| Compound | Symmetry | Method | Result |
|---|---|---|---|
| orthorhombic Li₂TiGeO₅ | Pmn2₁ | r²SCAN | high-frequency relative permittivity 3.50; lowest optical phonon frequency 96 cm^-1; highest Γ-point phonon frequency including LO–TO splitting 931 cm^-1; reciprocal effective permittivity for polarons (1/ε∞ − 1/ε0) 0.209 |
| orthorhombic NaLi₂(BF₄)₃ | Cmcm | r²SCAN | high-frequency relative permittivity 1.78; lowest optical phonon frequency 46 cm^-1; highest Γ-point phonon frequency including LO–TO splitting 1199 cm^-1; reciprocal effective permittivity for polarons (1/ε∞ − 1/ε0) 0.384 |
| rhombohedral WMo₂Te₂O₁₅ | R3c | r²SCAN | high-frequency relative permittivity 6.50; lowest optical phonon frequency -110 cm^-1; highest Γ-point phonon frequency including LO–TO splitting 1004 cm^-1; largest principal refractive index 2.56; largest principal value of Z*(Mo) 10.33 e |
| rhombohedral sodium nitrate | R32 | r²SCAN | high-frequency relative permittivity 2.18; lowest zone-centre optical mode frequency 32 cm^-1; highest Γ-point phonon frequency including LO–TO splitting 1483 cm^-1; average polar-mode frequency ⟨ω⟩ 40 cm^-1 |
| rhombohedral CPN₃ | R3̄c | HSE06 | high-frequency relative permittivity 6.43; lowest zone-centre optical mode frequency 443 cm^-1; highest Γ-point phonon frequency including LO–TO splitting 1592 cm^-1 |
| orthorhombic K₃BC₂N₂ | Imm2 | r²SCAN | high-frequency relative permittivity 3.49 |
| tetragonal LuAgSe₂ | I4₁md | r²SCAN | high-frequency relative permittivity 8.17 |
| NaTiF5 | Immm | PBEsol | high-frequency relative permittivity 2.20; lowest zone-centre optical mode frequency 38 cm^-1; highest Γ-point phonon frequency including LO–TO splitting 753 cm^-1; birefringence Δn at zero frequency 2.67; lowest IR-active phonon frequency 88 cm^-1 |